Simulation summary

Crystal  Symmetry  System  Theory  Remark  Result
BaSb₂Zn  I4/mmm  with the lattice vectors of BaZnBi₂  HSE06 hybrid DFT  -  near-Fermi-level density of states (DOS, window half-width ≈ 0.2 eV) 0.098 states/eV per atom
NiRh₂Ti₃  P3̄m1  -  SCAN  -  near-Fermi-level density of states (DOS, window half-width ≈ 0.2 eV) 1.048 states/eV per atom
NiSi  Pmmn  under +5.4% shear between [010] and [100]  DFT-LDA  -  near-Fermi-level density of states (DOS, window half-width ≈ 0.2 eV) 0.292 states/eV per atom; average band velocity magnitude at EF 5.692 10⁵ m/s; energy relative to the unstrained structure 14.99 meV/atom; shearing stress 7.995 GPa
AgAu  Pm3̄m  -  HSE03  -  near-Fermi-level density of states (DOS, window half-width ≈ 0.2 eV) 0.252 states/eV per atom; total-energy difference E − E_I41/amd 49.05 meV/atom
cubic perovskite BaNbO₃  -  +1% (111) biaxial strain  HSE06 hybrid DFT  -  near-Fermi-level density of states (DOS, window half-width ≈ 0.2 eV) 0.178 states/eV per atom
Cu6GaSb  Pmm2  -  r2SCAN+rVV10  -  near-Fermi-level density of states (DOS, window half-width ≈ 0.2 eV) 0.259 states/eV per atom
MnRu₃  Pmmn  +2.4% (001) biaxial strain, out-of-plane dimension fixed  DFT (PBEsol)  -  near-Fermi-level density of states (DOS, window half-width ≈ 0.2 eV) 0.954 states/eV per atom; degree of spin polarisation around EF 0.19 %; maximum site-projected spin moment 1.055 μB; energy relative to the unstrained structure 32.24 meV/atom; mean in-plane normal stress in the tension-positive convention 15.60 GPa
Fe₂RuTi  P4/mmm  -  revTPSS  not the ground state  near-Fermi-level density of states (DOS, window half-width ≈ 0.2 eV) 0.981 states/eV per atom; average band velocity magnitude at EF 3.026 10⁵ m/s; degree of spin polarisation around EF -8.25 %; maximum site-projected spin moment 2.488 μB